When GeRu4Si3 in #146 (ε_[0001] = -1.2%, uniaxial) is calculated with HSE06@PBE, the computed electronic band gap is 0.3 eV.

When Ge4Si3Sn3 in #8 ((100) biaxial strain, ε = +1.6%) is calculated with PBE, the strain energy is 4.817 meV/atom and the average in-plane stress (tensile positive) is 1.871 GPa.